tetragonal Fe6GaIn (P4/mmm) by rMS-RPBEl -> average DOS within approximately ±0.2 eV of the Fermi level 0.435 states/eV per atom, degree of spin polarisation around E_F -52.55 %, maximum site-projected spin moment 2.515 Bohr magnetons
hexagonal LuIn2 (P6/mmm) by WC -> average DOS within approximately ±0.2 eV of the Fermi level 0.404 states/eV per atom, mean carrier speed at the Fermi energy 6.232 10⁵ m/s
A15 Nb3Pt (Pm-3n), (110) plane strained biaxially by -1% by r2SCAN+SOC -> average DOS within approximately ±0.2 eV of the Fermi level 1.212 states/eV per atom, strain energy 3.699 meV atom⁻¹, ⟨σ_∥⟩ (tension positive) -3.573 GPa
monoclinic Au5Ni4 (C2/m) by BLYP -> average DOS within approximately ±0.2 eV of the Fermi level 1.208 states/eV per atom, maximum site-projected spin moment 0.327 Bohr magnetons
tetragonal Ti2Nb3Ru5 (P4/mmm) by DFT-LDA -> average DOS within approximately ±0.2 eV of the Fermi level 0.945 states/eV per atom
Nb8Ru (I4/mmm), -1% uniaxial strain along [100] by r2SCAN meta-GGA -> average DOS within approximately ±0.2 eV of the Fermi level 0.935 states/eV per atom, strain energy 1.051 meV atom⁻¹, uniaxial stress (tension positive) -1.922 GPa
TiCu2Ga (Fm-3m) by DFT (PBEsol) -> average DOS within approximately ±0.2 eV of the Fermi level 0.404 states/eV per atom, mean carrier speed at the Fermi energy 5.148 10⁵ m/s, shear modulus (VRH average) 51.31 GPa, Hill Young's modulus E_H 138.7 GPa, C11 178.5 GPa, C12 143.6 GPa
trigonal Pt3Ir2Co5 (P3m1), (0001) plane strained biaxially by +2.25% by DFT (PBEsol) -> average DOS within approximately ±0.2 eV of the Fermi level 1.250 states/eV per atom, degree of spin polarisation around E_F -21.65 %, maximum site-projected spin moment 1.921 Bohr magnetons, ⟨σ_∥⟩ (tension positive) 10.63 GPa